Simulation summary

compound & symmetry & system & functional & remark & result \\
\hline
gas-phase ion-pair formation e⁻ + SiHMe(OEt)2 → SiMe(OEt)2⁺ + H⁻ + e⁻ & - & - & B2GP-PLYP-D3(BJ)//ωB97X-D3(BJ) & not checked against measurements & thermochemical onset at 0 K 9.14 eV \\
a 4-atom Ru cluster on monolayer h-BN & - & unreacted with the surface & PBEsol & the same calculation in r2SCAN+rVV10 missed its lab check & energy of the heaped or upright form less the flat-lying form -0.29 eV \\
hydroxylated α-cristobalite SiO$_2$(101) with 4.9 single silanols per nm² & - & etch step F2(g) → F (near the surface, with no covalent bond to it) + F (on the site's own Si), with none of the surface's bonds parted, where F isn't free, but shares its unpaired electron with O, 2.1 Å away (the first reaction of F2 near the Si-O back bond of (*O)3SiF), 1.63 nm² surface cell & HSE06-D3(BJ)//r2SCAN+rVV10 & r2SCAN+rVV10 missed its lab check on barriers; a lower path may exist; a spin crossing wasn't calculated; another bond may react more easily & intrinsic activation energy (relative to the adsorbed reactant) 2.11 eV; E$_{TS}$ − E$_{separated}$ reactants 2.05 eV; overall barrier height, max(E$_j$ − E$_i$) for state j after state i 2.11 eV \\
single Cu adatom on the Ru_0.75Ni_0.25 top layer of Ru(0001) & - & - & r2SCAN+rVV10 & the added element's arrangement is assumed & minimum adatom–Ni distance in the ground-state adsorption geometry 2.36 Å; z$_{ad}$ − z$_{top}$(clean) at the lowest-energy site 1.83 Å; Bader charge in the most favourable adsorption site 0.05 e; unsigned Hirshfeld spin moment of the adatom in its ground-state adsorption site 0.00 μ_B \\
gas-phase dissociative electron attachment e⁻ + HfEt → Hf + C2H5⁻ & - & - & PBE0-D3(BJ)//ωB97X-D3(BJ) & not checked against measurements; an atom's spin-orbit lowering may be too small & thermochemical onset at 0 K 3.09 eV \\
defective monoclinic Hf$_{0.25}$Zr$_{0.75}$O$_2$ (P21/c) containing non-charge-compensated O vacancies, 1.56% of O sites & - & cell and ions relaxed to zero stress, single Zr$_{24}$Hf$_8$O$_{63}$ SQS cell & LDA & not checked against measurements & mean static relative permittivity at constant strain 19.1; average ion-clamped dielectric constant ε$_∞$ 5.45; smallest principal value of ε$_r$^S (static) 15.4; intermediate principal low-frequency dielectric constant at constant strain, ionic plus electronic 19.9; largest eigenvalue of the static dielectric tensor at fixed strain 21.9 \\
a-In–Ga–Zn–O with cation ratio In:Ga:Zn = 1:1:2 & - & Ga atom (bonded to 5 O; 2.29 Å from the defect) at interstitial H (charge -1; as a hydroxyl; nearest metals Ga at 2.3 Å, Zn at 2.4 Å, Zn at 2.5 Å, Zn at 2.5 Å and In at 3.1 Å) & HSE06 on r2SCAN geometries & such values missed their lab check; a learned potential made the glass; it may ionize in a larger cell; metals trap two of the electrons, and in HSE06 such forms are almost never as stable as charge +1; the sign means little, as η is near 1 & nuclear quadrupole coupling constant C_Q of ⁷¹Ga -15.0 MHz \\
ZnO (P63mc) with Ca on 2.78% of the Zn sites (1.2×10²¹ cm⁻³) & - & periodic array of neutral dopants, at the undoped r2SCAN lattice, no spin-orbit coupling & HSE06 on r2SCAN geometries & not checked against measurements & ratio of doped to pristine conduction band velocity where E$_F$ would lie with one electron per dopant, corrected for the array's zone folding 1; conduction-band spectral weight after unfolding, at the energy one electron per impurity atom would reach 97 %; proportion of conduction-band wavefunction weight on Ca sites at E$_F$ assuming one electron per dopant 0.4 %; host CB weight on the substitution site before doping (at E$_F$ for one electron per dopant) 1.3 % \\
disilicon dinitride oxide (Si$_2$N$_2$O) & Cmc2$_1$ & complex formed by a silicon vacancy and an oxygen vacancy (VSi–VO), charge -2, atom: N with 2 Si at 1.62 Å, 1.9 Å from the defect & r2SCAN ΔSCF & such values missed their lab check & N 1s core-level shift (CLS) referenced to the ideal bulk crystal -4.16 eV; initial-state contribution to the N 1s core-level shift relative to the perfect crystal -3.91 eV; screening contribution to the N 1s binding-energy shift with respect to the pristine crystal -0.25 eV \\
gas-phase reaction Sn(NMe2)(OH)3 → Sn(NMe2)(OH)2 + OH & - & - & a collision-limit estimate on ωB97M(2)//PBE0-D3(BJ) & not checked against measurements & log10 of an upper bound on the high-pressure rate constant in s⁻¹ at 200 °C -22.3; log10 of an upper bound on the high-pressure rate constant in s⁻¹ at 300 °C -15.2; log10 of an upper bound on the high-pressure rate constant in s⁻¹ at 400 °C -10.3 \\
Si(111) with a monolayer of H (one on each outermost Si atom) & - & etch step (*Si)SiI3 + HCl(g) → *SiH + SiI3Cl(g) (HCl breaking the last Si-Si back bond), 1.15 nm² surface cell & transition-state theory on HSE06-D3(BJ)//r2SCAN+rVV10 & r2SCAN+rVV10 missed its lab check on barriers; a lower path may exist & decadic logarithm of the barrier-crossing frequency per vacant site in s⁻¹ from the gas at 1 Torr and 25 °C -34.2; decadic logarithm of the barrier-crossing frequency per vacant site in s⁻¹ from the gas at 1 Torr and 250 °C -18.3; decadic logarithm of the barrier-crossing frequency per vacant site in s⁻¹ from the gas at 1 Torr and 600 °C -9.7; common logarithm of the rate coefficient in s⁻¹ for crossing the barrier from the adsorbed state at 25 °C -29.3; common logarithm of the rate coefficient in s⁻¹ for crossing the barrier from the adsorbed state at 250 °C -11.8; common logarithm of the rate coefficient in s⁻¹ for crossing the barrier from the adsorbed state at 600 °C -2.5 \\
a-In–Ga–Zn–O with cation ratio In:Ga:Zn = 1:1:4 & - & hydroxyl's O at interstitial H (charge +1) & LAK ΔSCF on r2SCAN geometries & a learned potential made the glass; without the cell's charged background, about 0.2 eV higher per unit of positive charge; some sites include a lasting rearrangement of the glass & O 1s ⟨ΔE$_b$⟩ over 15 sites (zero at the mean O binding energy of the film without defects) 1.59 eV; O 1s BE shift vs. the defect-free film's O mean (lowest of 15 sites) 0.39 eV; E$_b$(O 1s, highest of 15 sites) − E$_b$(O 1s, defect-free film mean) 2.21 eV; O 1s core-level binding energy shift relative to the O average in the defect-free film, averaged over the 3 sites bonded to 1 Ga and 2 Zn 1.83 eV; O 1s core-level binding energy shift relative to the O average in the defect-free film, averaged over the 4 sites bonded to 1 In and 2 Zn 1.77 eV; average O 1s binding energy shift of the 3 O atoms coordinated by 3 Zn, with respect to the O average in the defect-free film 1.38 eV \\
pristine monoclinic ZrO$_2$($\bar{1}$11) & - & Xe atom (bonded to Zr of the surface) of reacted XeF2 (split into Xe (on Zr) and 2 × F (on Zr)), surface coverage 0.75 nm⁻² & HSE06 ΔSCF on r2SCAN+rVV10 geometries & its lab check passed, but had no case like this; other products may be lower & Xe 3d5/2 core ionization energy (relative to the vacuum level of the surface with no adsorbate, calibrated using one experimental peak) 675.71 eV \\
1,3-dimethylimidazol-2-ylidene adsorbed on hydroxylated α-Al2O3(0001), with 15.3 bridging OH per nm² & - & intact molecule, surface coverage 0.73 nm^-2 & RPBE-D3//r2SCAN+rVV10 & not checked against measurements & E$_{ads}$ (negative for stable adsorption) -0.91 eV \\
amorphous Al2O3 on amorphous InGaZn4O7 & - & O atom (bonded to 2 Al at 1.80 to 1.88 Å and 1 Zn at 1.90 Å; 2.8 Å from the defect's centre; 0.1 Å into the amorphous InGaZn4O7 from the interface) at C on O's site with added H (charge +4; spin moment 1 μB; 1.6 Å into the amorphous InGaZn4O7 from the interface) in a stack & HSE06 ΔSCF & atoms' shifts narrowly missed their lab check; one small model of the interface; the mean of any spin-split line; includes a wider rearrangement of the stack; a lower structure may be missing & change in the same atom's O 1s binding energy on introducing the defect 0.55 eV \\
scandium monosilicide (ScSi) & Cmcm & random substitution of silicon by scandium, c = 6.2/100 per lattice site, or 12% relative to Si sites only & PBEsol & - & RMS atomic displacement from lattice sites 0.22 Å; largest principal strain against the perfect crystal at equal volume (in any cell, uncertain by up to 2 points) 2.3 % \\